Computed values

At the r²SCAN+rVV10 level, the (110) surface of Bi₃InS₆ (space group Cmc2₁) (S-terminated, with Bi beneath, from the bulk band edges) shows an electron affinity of 4.43 eV.

According to DFT-HSE06, the (111) surface of Sr₂NiTeO₆ (space group Fm-3m) (terminated by half a layer of Ni, with SrO₃ beneath, from the bulk band edges) has an electron affinity of 2.18 eV.

At the DFT-r2SCAN level, the (001) surface of ordered Ga₀.₁₂₅Al₀.₈₇₅N (space group Cm) (GaAlN₂-terminated, with Al₂N₂ beneath, from the bulk band edges) shows an electron affinity of 1.77 eV.

According to r²SCAN+rVV10, the (110) surface of delta-GeS₂ (space group I4₁/acd) (S-terminated, with Ge beneath, from the bulk band edges) has an electron affinity of 3.93 eV.

At the DFT-r2SCAN level, the (041) surface of TlFe₂S₂ (space group Cmcm) (Tl-terminated, with S beneath, from the bulk band edges) shows an electron affinity of 3.37 eV.

At the DFT-r2SCAN level, the (11-1) surface of MgH₄C₄O₆ (space group C2/c) (MgH-terminated, with 2 O beneath, from the bulk band edges) shows an electron affinity of 2.14 eV.

At the r²SCAN+rVV10 level, the (101) surface of Ga₂Se₃ (space group I4₁md) (terminated by half a layer of Ga, with Se beneath, from the bulk band edges) shows an electron affinity of 3.73 eV.

According to r²SCAN+rVV10, the (10-1) surface of VSe₄ (space group C2/c) (Se-terminated, with 2 Se and Se beneath, from the bulk band edges) has an electron affinity of 4.34 eV.

At the DFT-HSE06 level, the (132) surface of MgHg₂Se₃ (space group Imm2) (MgHg₂Se₃-terminated, with MgHg₂Se₃ beneath, from the bulk band edges) shows an electron affinity of 5.08 eV.

According to r²SCAN+U+rVV10, the (11-22) surface of CdI2-type TiCl₂ (terminated by half a layer of Cl, with Ti, 2 Cl and Ti beneath, from the bulk band edges) has an electron affinity of 2.94 eV.

According to r²SCAN+rVV10, the (010) surface of Ca₅Ga₂Sb₆ (space group Pbam) (Sb-terminated, with Ga beneath, from the bulk band edges) has an electron affinity of 3.49 eV.

According to DFT-HSE06, the (100) surface of ordered GaSb₀.₁₂₅As₀.₈₇₅ (space group F-43m) (terminated by half a layer of Ga, with 4 As beneath, from the bulk band edges) has an electron affinity of 3.59 eV.

According to DFT-HSE06, the (100) surface of MgZr₂O₅ (space group Cmcm) (MgZr₂O₅-terminated, with MgZr₂O₅ beneath, from the bulk band edges) has an electron affinity of 1.21 eV.

At the DFT-HSE06 level, the (10-11) surface of beta-Ca₃N₂ (Ca-terminated, with N, Ca and N beneath, from the bulk band edges) shows an electron affinity of 1.66 eV.

At the DFT-HSE06 level, the (010) surface of AgBiZrS₄ (space group Imma) (terminated by half a layer of Bi, with S beneath, from the bulk band edges) shows an electron affinity of 3.94 eV.

At the DFT-HSE06 level, the (001) surface of Ag₃TaTe₂Se₂ (space group Cmm2) (terminated by half a layer of Ag, with 2 Se beneath, from the bulk band edges) shows an electron affinity of 2.48 eV.